First-principles data

optB88-vdW//r2SCAN+rVV10 gives the reaction Ru(dmbd)(CO)3 → C9H9O3Ru* + H* (by C-H scission; Ru(dmbd)(CO)3 = tricarbonyl(2,3-dimethylbutadiene)ruthenium) on amorphous MoO3 with 4.1 OH per nm² (a model of molybdenum's native oxide) (1.46 nm² cell) (remark: r2SCAN+rVV10 missed its lab check on barriers; from a constrained structure, not a true saddle; one patch of a glass that a learned potential made) a transition-state energy referenced to the reactants at infinite separation of 0.24 eV.

HSE predicts that Al-doped tetragonal ZrO2 (P42/nmc, 6.25% cation substitution, 1.56% of O sites vacant for charge compensation) with dopants sequentially filling adjacent cation planes perpendicular to the b axis of the polar phase (variable-cell relaxation to zero stress, Zr30Al2O63 supercell) (remark: the same calculation in r2SCAN+rVV10 missed its lab check) has an εr^S (static, mean) of 35.6, a smallest eigenvalue of the static εr tensor at zero strain change of 24.0, a middle eigenvalue of the static dielectric tensor at fixed strain of 40.5 and a greatest principal value of the static relative permittivity tensor at zero strain change of 42.1.

rev-vdW-DF2 gives CH3N(CH3)CH2C(CH2)O(a) → CH3N(CH3)CHC(CH2)O(a) + H(a) on the Cu(111) facet a C–H distance in the transition state, breaking bond of 1.73 angstrom, a TS imaginary mode frequency with a frozen slab (absolute value) of 639 cm^-1, a Bader charge on the adsorbate in the transition state (net) of -0.41 e and a ZPE correction to Ea,fwd of -0.22 eV.

ωB97M-V/SMD//B3LYP-D4 with no outer waters predicts that the aqueous species Ga(C6H5O)(H2O)5²⁺ (octahedral, singlet, ligand bound by 1 phenolic O; ligand, in any protonation state: phenolate) has an energy of the highest occupied molecular orbital of -8.592 eV, a lowest unoccupied MO energy (orbital may be spatially diffuse) of 0.240 eV, a ΔG_solv (implicit solvent) of -987.0 kJ/mol and a dipole moment (origin at the center of mass) of 20.17 D.

HSE06 (partly with r2SCAN force constants) + T-matrix and Boltzmann transport predicts that a vacancy on Be's site in wurtzite BeO (P63mc) (charge -2, no free-carrier scattering, 1e20 defects/cm³) (remark: the same calculation in r2SCAN missed its lab check on dopants that give free carriers; the defect's scattering is probably a little low; a lower structure may have been missed; this charge state may not be the stable one) has an average phonon-defect scattering rate at 3 THz of 0.89 ns⁻¹, an average phonon-defect scattering rate at 4 THz of 3.0 ns⁻¹, an average phonon-defect scattering rate at 6 THz of 18 ns⁻¹, an average phonon-defect scattering rate at 8 THz of 83 ns⁻¹, an average phonon-defect scattering rate at 12 THz of 120 ns⁻¹ and an average phonon-defect scattering rate at 16 THz of 110 ns⁻¹.

detailed balance with unit sticking on RPBE//rev-vdW-DF2 predicts that I2 on Si-terminated NbSi2(10-12) (remark: the same calculation in rev-vdW-DF2 missed its lab check on binding energies; some starts fell apart, so it may be short-lived) has a log10 of the desorption rate constant in s⁻¹ at 200 °C of 12.8, a log10 of the desorption rate constant in s⁻¹ at 300 °C of 13.2 and a log10 of the desorption rate constant in s⁻¹ at 400 °C of 13.4.

rev-vdW-DF2 predicts that the elementary step HCHO* → HCO* + H* on the Ni-terminated (100) surface of δ-Ni2Si (axes b < a < c) has a C–H distance in the transition state, breaking bond of 1.51 angstrom, a TS imaginary mode frequency with a frozen slab (absolute value) of 713 cm^-1, a Bader charge on the adsorbate in the transition state (net) of -0.38 e and a ZPE correction to Ea,fwd of -0.13 eV.

r2SCAN-D4/SMD//B3LYP-D4 gives the aqueous cleavage of the Si-O bond of SiH-O at a corner of the cage Si4O6, whose other corners bear H (a cluster model of hydrogen silsesquioxane) by water (3 further explicit waters, in pure water, associative path) (remark: this method missed its lab check; no saddle was found, so a constrained structure stands in for it) a relative Gibbs energy of TS1 (Si-O formation, 25 °C, separated reactants taken as zero) of 30.3 kJ/mol.